Simulation summary

With DFT (PBEsol), we obtain for the (010) facet of Ba2ThCu2Se5 [C2/m, No. 12] (8.4 Å film) a VBM depth below vacuum of 4.12 eV.

With r2SCAN meta-GGA, we obtain for an ultrathin sheet of Bi2Sb2S3Te3 a VBM depth below vacuum of 5.50 eV.

Calculations on the (101) facet of Ag2HgI4 [I-42m, No. 121] (22.6 Å film) with DFT-LDA yield a VBM depth below vacuum of 6.08 eV.

Calculations on the (010) facet of SrMgZn2F8 [Cmmm, No. 65] (10.6 Å film) with r2SCAN meta-GGA yield a VBM depth below vacuum of 7.66 eV.

With HSE06 hybrid DFT, we obtain for the (10-11) facet of Ge5Si [P-62m, No. 189] (8.8 Å film, hydrogen-capped) a VBM depth below vacuum of 5.01 eV.

With HISS+SOC, we obtain for the (110) facet of double perovskite Ba2CaWO6 [Fm-3m, No. 225] (5.9 Å film) a VBM depth below vacuum of 6.34 eV.

Calculations on the (10-10) surface of LiRhSe2 [P-3m1] (9.8 Å film) with HSE06 hybrid DFT yield a VBM depth below vacuum of 5.68 eV.

With r2SCAN meta-GGA, we obtain for the (100) surface of Cs4RhO4 [I4/m] (4.3 Å film) (remark: not the ground state) a VBM depth below vacuum of 1.97 eV.

With HSE06 hybrid DFT, we obtain for the (100) facet of InAl4Sb5 [I-4m2, No. 119] (6.6 Å film) a VBM depth below vacuum of 5.15 eV.

With GAM, we obtain for the (100) surface of Cs2NbSeCl5 [I4mm] (14.6 Å film) a VBM depth below vacuum of 6.27 eV.

With mTASK, we obtain for an ultrathin sheet of ZnPSeS2 [C2/m, No. 12] (2 layers) a VBM depth below vacuum of 6.13 eV.

Calculations on the (001) facet of Sn3Se4 [C2/m, No. 12] (12.4 Å film) with HSE06 hybrid DFT yield a VBM depth below vacuum of 5.16 eV.

Calculations on the (010) facet of Cd3ZnS2Se2 [Amm2, No. 38] (15.8 Å film) with r2SCAN meta-GGA yield a VBM depth below vacuum of 5.22 eV.

Calculations on the (010) facet of Ba3MgGe2 [Ibam, No. 72] (23.0 Å film) with LAK yield a VBM depth below vacuum of 2.16 eV.

With r2SCAN meta-GGA, we obtain for the (100) facet of Li2CdSiS4 [I-4, No. 82] (5.6 Å film) a VBM depth below vacuum of 5.78 eV.

With HISS, we obtain for an ultrathin sheet of SiP2 a VBM depth below vacuum of 6.58 eV.

With BLYP+D3(BJ), we obtain for the (11-20) surface of InGa2AlP4 [P3m1] (3.9 Å film) a VBM depth below vacuum of 5.26 eV.

With HSE06 hybrid DFT, we obtain for the (010) facet of Ga2Ge2O7 [C2/m, No. 12] (8.5 Å film) a VBM depth below vacuum of 9.07 eV.

With r2SCAN meta-GGA, we obtain for the (100) facet of Cd3Hg2SeTe4 [Imm2, No. 44] (4.6 Å film) a VBM depth below vacuum of 5.45 eV.

With HSE06 hybrid DFT, we obtain for the (100) facet of CsSbF4 [C2, No. 5] (15.1 Å film) a VBM depth below vacuum of 7.57 eV.

With optPBE-vdW, we obtain for an ultrathin sheet of SiSb2Te4 [R-3m, No. 166] (1 layer) a VBM depth below vacuum of 5.00 eV.

Calculations on the (010) facet of Cu2CdGeS3Te [Cm, No. 8] (11.9 Å film) with HISS+SOC yield a VBM depth below vacuum of 6.48 eV.

With optB88-vdW, we obtain for the point defect Va_{S}× (site 9 of 9) in a sheet of HfSn4S9Se (30-atom cell) a VBM depth below vacuum of 5.82 eV.

With TASK, we obtain for the (101) facet of AcZnAsO [P4/nmm, No. 129] (7.6 Å film) a VBM depth below vacuum of 4.14 eV.